Calculated properties

When mercury lead sulfide (HgPbS2) (P4/mmm) is calculated with vdW-DF2, the elastic constant C13 is 26.09 GPa, the elastic constant C33 is 92.94 GPa, the elastic constant C44 is 16.48 GPa, the Poisson's ratio (Hill average) is 0.301, the longitudinal speed of sound in a polycrystal is 3.281 km/s and the transverse speed of sound in a polycrystal is 1.751 km/s.